[LDA] ZnWO4, sheet, +2% biaxial strain in its plane: ionization potential = 7.9 eV
[PBEsol] HfSe6TiZr, free-standing 2D crystal: ionization potential = 5.3 eV
[optB88-vdW] I2Pb, free-standing 2D crystal: ionization potential = 6.7 eV
[LDA] Ge2SSe, sheet, +4% biaxial strain in its plane: ionization potential = 5.1 eV